DFT results

At the r²SCAN level, a Ga atom (bonded to 4 O; 3.72 Å from the defect) at an O vacancy holding two H (charge 0; as two H on metals; the missing O was bonded to 1 In, 1 Ga and 2 Zn; nearest metals Ga at 1.9 Å, Zn at 2.1 Å, Zn at 3.1 Å, In at 3.3 Å and In at 3.4 Å) in amorphous phase of InGaZnO4 (270 K/ps quench) (remark: such values missed their lab check; a learned potential made the glass; includes a lasting rearrangement of the glass) shows a ⁷¹Ga NMR quadrupolar coupling parameter C_Q of 22.0 MHz and a quadrupole asymmetry parameter η of 0.37.